According to DFT-r2SCAN, magnesium scandium selenide spinel has a density of 4.09 g/cm^3, a formation energy with respect to competing phases of -6 meV atom⁻¹ and an E_coh of 4.67 eV per atom.
According to DFT-r2SCAN, a (21-37)-oriented Mo1 Ta2 W4 surface (R-3m, #166) has a specific surface energy of 3.57 J/m^2.
According to RPBE, a (101)-oriented Hf1 Mn1 Si1 surface (Pnma, #62) (remark: on (101), next to Hf and Mn) has a RPBE dissociative adsorption energy of H2O (adjacent fragments) of -2.74 eV.
According to r2SCAN+rVV10, Ca3 Ga3 N5 (P-1, #2) has a ΔE_f of -0.90 eV per atom.
At the DFT-r2SCAN level, S at an interstitial site in Al1 Hf4 N3 (P63/mmc, #194) shows a S–host binding energy for a single guest atom of -0.15 eV, a ΔV on adding one S atom of 13.5 Å^3 and a net cell magnetic moment change ΔM for one added S atom of 0.00 μ_B.
According to DFT-r2SCAN, As3 P1 Si2 Zn2 (C2, #5) has an elastic shear modulus of 51 GPa and a modulus of elasticity in tension of 127 GPa.
According to r2SCAN with the RPA's correction, a neutral missing Cu atom in B1 Cu2 Ga1 Se4 (I-4, #82) has a RPA-corrected copper vacancy formation energy of 0.49 eV.
At the DFT-r2SCAN level, TiNb3N4 (Pm-3m) shows an elastic shear modulus of 155 GPa and a modulus of elasticity in tension of 400 GPa.
According to r2SCAN+rVV10, a (0001)-oriented Ge1 Mg1 O6 Te1 surface (P312, #149) (remark: may be polar) has a specific surface energy of 2.46 J/m^2.
According to DFT-HSE06, Te2 Y1 (C2/m, #12) has a calculated E_g (direct) of 1.67 eV.
At the r2SCAN+U level, O6 Ti2 W1 (P-31m, #162) shows a bulk elastic modulus of 235 GPa.
At the DFT-r2SCAN level, B1 Ge3 Hf5 (P63/mcm, #193) shows a ΔE_f of -0.80 eV per atom.
At the DFT-r2SCAN level, Co8 Rh15 S32 V1 (R-3m, #166) shows a ΔE_f of -0.63 eV per atom.
In experiments on MoAlB (Cmcm), the density is 6.373 g/cm³. At the DFT-r2SCAN level, MoAlB MAB phase (Cmcm) shows a density of 6.41 g/cm^3, a formation energy with respect to competing phases of -44 meV atom⁻¹, an E_coh of 5.62 eV per atom and a Fermi-level density of states of 0.22 per eV per atom.
At the DFT-HSE06 level, a neutral missing O atom in titanium orthosilicate (F-43m, #216) (O-rich) shows a ΔE_f of 5.73 eV.
At the DFT-r2SCAN level, Ga8 Mg3 Zn3 (Immm, #71) shows a density of 5.62 g/cm^3, a formation energy with respect to competing phases of 51 meV atom⁻¹, an E_coh of 2.36 eV per atom and a Fermi-level density of states of 0.31 per eV per atom.
Measurements on Ag1 Sr1 (orthorhombic, Pnma) find a density of 5.13 g/cm³ (X-ray diffraction). According to DFT-r2SCAN, Ag1 Sr1 (Pnma, #62) has a density of 5.14 g/cm^3, a formation energy with respect to competing phases of -34 meV atom⁻¹, an E_coh of 2.62 eV per atom and a Fermi-level density of states of 0.57 per eV per atom.
According to DFT-r2SCAN, Br1 F2 Y1 (P21/m, #11) has an elastic shear modulus of 32 GPa and a modulus of elasticity in tension of 81 GPa.
According to DFT-HSE06, Se2 Te1 Zn3 (P3m1, #156) has a calculated bandgap energy of 1.56 eV.
At the r2SCAN+rVV10 level, a (111)-oriented Bi1 Ge1 Pr1 surface (Cmcm, #63) shows a specific surface energy of 0.88 J/m^2.
At the DFT-r2SCAN level, As1 C54 Ti26 Zr27 (P-1, #2) shows a total magnetic moment per atom of 0.00 μB/atom.
As measured, ZnTe (ZnS type, F-43m) has a cohesive energy of 109 kcal/mol (atomization enthalpy at 298 K, thermochemical cycle). As measured, ZnTe (zincblende, F-43m) has a density of 5.64 g/cm³. At the r2SCAN+rVV10 level, wurtzite zinc telluride (P63mc, #186) shows a density of 5.70 g/cm^3, a formation energy with respect to competing phases of 6 meV atom⁻¹ and an E_coh of 2.62 eV per atom.
According to G0W0 with spin-orbit coupling, Ga1 Lu1 O3 (P63cm, #185) has a calculated bandgap energy of 5.04 eV.
According to DFT-r2SCAN, a (100)-oriented Ruddlesden–Popper Li2SrTa2O7 surface (I4/mmm, #139) has a specific surface energy of 1.11 J/m^2.
According to DFT-r2SCAN, La6 O12 Te1 (R-3, #148) has a mean atomic volume of 16.2 Å3/atom.
According to the study of a defect (r2SCAN+rVV10, against HSE06's band edges), substitutional C on the O site in CdI2-type platinic oxide has a defect formation energy at mid-gap under the most favorable growth conditions of 5.79 eV.
According to r2SCAN+U, Ca3 Fe1 O12 Sc1 Si3 (Ia-3, #206) has a bulk elastic modulus of 149 GPa.
According to r2SCAN+DMFT at 600 K with a fixed double counting, paramagnetic, Fe15 Ir1 (Pm-3m, #221) (double counting: fixed, kelvin: 600) has a gap in the paramagnetic DMFT spectral function of 0.0 eV, a max. long-lived local moment m_z (DMFT, PM phase) of 1.99 μ_B and a maximum instantaneous local moment along a single axis (DMFT) of 2.45 μ_B.
At the r2SCAN+rVV10 level, Hg1 Mg1 Se2 (P-4m2, #115) shows a bulk elastic modulus of 52 GPa.
According to the study of doping limits (r2SCAN+rVV10, against HSE06's band edges), Ag2 Ga1 In1 Se2 Te2 (C2, #5) has an n-type doping limit below the conduction band minimum of 0.26 eV.
According to DFT-r2SCAN, a (010)-oriented Ag1 Cu2 Pd2 Y1 surface (Imm2, #44) has a specific surface energy of 1.52 J/m^2.
According to DFT-HSE06, a neutral missing O atom in 2H delafossite YCuO2 has a net moment change per monovacancy (ΔM_vac) of 0.00 μ_B.